DFT results

| Formula | Case | Method | Remark | Result |
|---|---|---|---|---|
| InGaZnO4 in a low-density amorphous state at 5.24 g/cm³ | O atom (neighbours Ga at 1.84 Å (which has 4 O), Ga at 1.84 Å (4 O), Zn at 2.02 Å (4 O)), quenched sample no. 7, free of defects, convolved with a 1 eV broadening function, energies calibrated on the observed peak of ZnO | r²SCAN with half a core hole | not checked against measurements; a learned potential made the glass | peak cross-section of the O K-edge absorption (1st of 2 peaks) 1.40 Mb; peak cross-section of the O K-edge absorption (2nd of 2 peaks) 0.41 Mb |
| a-In–Ga–Zn–O with cation ratio In:Ga:Zn = 1:4:1 | O atom (neighbours Ga at 1.89 Å (which has 5 O), Ga at 1.94 Å (6 O), In at 2.10 Å (6 O)), quenched sample no. 4, free of defects, convolved with a 1 eV broadening function, energies calibrated on the observed peak of ZnO | LAK with a full core hole on r²SCAN geometries | not checked against measurements; a learned potential made the glass | peak cross-section of the O K-edge absorption (1st of 3 peaks) 0.91 Mb; peak cross-section of the O K-edge absorption (2nd of 3 peaks) 0.87 Mb; peak cross-section of the O K-edge absorption (3rd of 3 peaks) 0.66 Mb |
| a-In-Ga-O (cation ratio In:Ga = 1:2) | O atom (of a hydroxyl; neighbours Ga at 1.89 Å (which has 5 O), In at 2.22 Å (6 O); H at 0.995 Å; 0.99 Å from the defect) at interstitial H (charge +1; as a hydroxyl; nearest metals Ga at 2.4 Å, Ga at 2.5 Å, In at 2.6 Å, In at 2.9 Å and In at 3.1 Å), 1 eV smearing, energy calibration from the experimental ZnO peak position | LAK with a full core hole on r²SCAN geometries | not checked against measurements; a learned potential made the glass | peak cross-section of the O K-edge absorption (1st of 2 peaks) 0.77 Mb; peak cross-section of the O K-edge absorption (2nd of 2 peaks) 1.67 Mb |
| amorphous In-Ga oxide (In:Ga = 1:5) | O atom (of a hydroxyl; neighbours Ga at 1.88 Å (which has 4 O), In at 2.14 Å (6 O); H at 0.973 Å; 0.97 Å from the defect) at interstitial H (charge +1; as a hydroxyl; nearest metals Ga at 2.4 Å, Ga at 2.6 Å, In at 2.7 Å, Ga at 2.9 Å and Ga at 3.6 Å), 1 eV broadening, energy scale calibrated to ZnO's measured peak | r²SCAN with half a core hole | not checked against measurements; a learned potential made the glass | peak cross-section of the O K-edge absorption (1st of 3 peaks) 1.30 Mb; peak cross-section of the O K-edge absorption (2nd of 3 peaks) 1.20 Mb; peak cross-section of the O K-edge absorption (3rd of 3 peaks) 0.62 Mb |
| amorphous In-Zn oxide (In:Zn = 1:2) | O atom (neighbours Zn at 1.91 Å (which has 4 O), Zn at 1.93 Å (4 O), In at 2.15 Å (5 O); 3.14 Å from the defect) at an O vacancy (charge +2; the missing O was bonded to 1 In and 3 Zn; nearest metals Zn at 2.5 Å, In at 2.8 Å, Zn at 2.9 Å, Zn at 3.0 Å and Zn at 3.1 Å), 1 eV broadening, energy scale calibrated to ZnO's measured peak | r²SCAN with half a core hole | not checked against measurements; a learned potential made the glass | peak cross-section of the O K-edge absorption (1st of 5 peaks) 0.92 Mb; peak cross-section of the O K-edge absorption (2nd of 5 peaks) 0.87 Mb; peak cross-section of the O K-edge absorption (3rd of 5 peaks) 0.65 Mb; peak cross-section of the O K-edge absorption (4th of 5 peaks) 0.61 Mb; peak cross-section of the O K-edge absorption (5th of 5 peaks) 0.64 Mb |